First-principles data

PBE gives Nb$_2$SrBaO$_6$ [P4/mmm] a DOS within ~0.2 eV of E$_F$ of 0.245 states/eV per atom. PBE gives Cu$_5$Pd [C2/m] (under biaxial strain of +1.6% in the (010) plane, other dimensions fixed) a DOS within ~0.2 eV of E$_F$ of 0.321 states/eV per atom, an energy relative to the unstrained structure of 6.028 meV atom⁻¹ and an average in-plane stress (tensile positive) of 4.733 GPa. LDA gives an atomically thin sheet of Sn$_4$S$_5$Te$_2$Se (+1% in-plane biaxial strain) a DOS within ~0.2 eV of E$_F$ of 0.169 states/eV per atom, an energy relative to the unstrained structure of 1.936 meV atom⁻¹ and a mean in-plane 2D stress (positive = tensile) of 0.795 N/m. WC predicts that Mo$_3$W$_2$N$_5$ [P$\bar{6}$m2] (biaxial ε$_∥$ = +1.6%, (0001) plane) (remark: doubtful) has a DOS within ~0.2 eV of E$_F$ of 0.589 states/eV per atom. r2SCAN+rVV10 gives 1T-PtTe$_2$ (under an applied pressure of 4.5 GPa) a DOS within ~0.2 eV of E$_F$ of 0.386 states/eV per atom. vdW-DF-cx gives Zn$_2$CuNi [Pmmm] (biaxial ε$_∥$ = +1.2%, (010) plane) a DOS within ~0.2 eV of E$_F$ of 0.387 states/eV per atom, an average Fermi velocity of 6.863 10⁵ m/s, an energy relative to the unstrained structure of -0.080 meV atom⁻¹ and an average in-plane stress (tensile positive) of -0.084 GPa. PBEsol gives Fe$_4$NbZr [F$\bar{4}$3m] a DOS within ~0.2 eV of E$_F$ of 1.203 states/eV per atom, a spin polarization near the Fermi level of -30.83 % and a max. atomic spin moment m$_s$ of 1.631 Bohr magnetons. PBE gives PdTiSi$_2$ [P2$_1$/m] (shear strain of +3.6% between the [001] and [010] directions) a DOS within ~0.2 eV of E$_F$ of 0.330 states/eV per atom. LDA gives Zr$_3$Hf$_3$C$_2$N$_2$ [Pm] (biaxial ε$_∥$ = +0.8%, (010) plane) a DOS within ~0.2 eV of E$_F$ of 0.609 states/eV per atom, an energy relative to the unstrained structure of 2.327 meV atom⁻¹ and an average in-plane stress (tensile positive) of 3.351 GPa. LAK gives 211 MAX phase AlV$_2$C (ε = +2.4% along [11$\bar{2}$0], all other strain components zero) a DOS within ~0.2 eV of E$_F$ of 0.547 states/eV per atom. r2SCAN+rVV10 predicts that LiNi3Cu3Ga [Amm2] has a DOS within ~0.2 eV of E$_F$ of 0.513 states/eV per atom. PBEsol gives orthorhombic NiSi [Pnma] (biaxial ε$_∥$ = -1%, (001) plane) a DOS within ~0.2 eV of E$_F$ of 0.251 states/eV per atom, an energy relative to the unstrained structure of 2.621 meV atom⁻¹ and an average in-plane stress (tensile positive) of -3.490 GPa. LDA gives PbWS2Se2 [Cm] (remark: doubtful) a DOS within ~0.2 eV of E$_F$ of 0.279 states/eV per atom. PW91 predicts that Sr2MnFeO6 [P4/mmm] has a DOS within ~0.2 eV of E$_F$ of 0.213 states/eV per atom, a spin polarization near the Fermi level of 46.47 % and a max. atomic spin moment m$_s$ of 3.076 Bohr magnetons. PBEsol predicts that TiZr$_2$HfN$_4$ [Pmm2] (-1% axial strain in the [100] direction) has a DOS within ~0.2 eV of E$_F$ of 0.290 states/eV per atom. LDA predicts that CuAgInSn [P3m1] (+3% biaxial strain in the (10-10) plane, other dimensions held) has a DOS within ~0.2 eV of E$_F$ of 0.385 states/eV per atom, an average Fermi velocity of 9.469 10⁵ m/s, an energy relative to the unstrained structure of 17.67 meV atom⁻¹ and an average in-plane stress (tensile positive) of 4.515 GPa. r2SCAN gives BiCo [P6$_3$/mmc] a DOS within ~0.2 eV of E$_F$ of 0.763 states/eV per atom and an average Fermi velocity of 4.719 10⁵ m/s. PBEsol predicts that Ni4SiGe3 [Pm] (-1.6% biaxial strain in the (100) plane) has a DOS within ~0.2 eV of E$_F$ of 0.264 states/eV per atom, an energy relative to the unstrained structure of 5.319 meV atom⁻¹ and an average in-plane stress (tensile positive) of -3.651 GPa. revTPSS gives Al$_2$Na$_2$SiSb [P4mm] (remark: doubtful) a DOS within ~0.2 eV of E$_F$ of 0.301 states/eV per atom. LDA gives Zr3CN [R3c] a DOS within ~0.2 eV of E$_F$ of 0.745 states/eV per atom. optB86b-vdW gives ZrTaTi2Si4 [Pmmm] a DOS within ~0.2 eV of E$_F$ of 0.556 states/eV per atom. LAK gives NaInB2C2 [P-3m1] (at 1.5 GPa) a DOS within ~0.2 eV of E$_F$ of 0.173 states/eV per atom. RPBE predicts that Ag2Hf2O5 [P4/mmm] (remark: doubtful) has a DOS within ~0.2 eV of E$_F$ of 0.042 states/eV per atom. revTPSS predicts that CuAl [P$\bar{1}$] has a DOS within ~0.2 eV of E$_F$ of 0.214 states/eV per atom.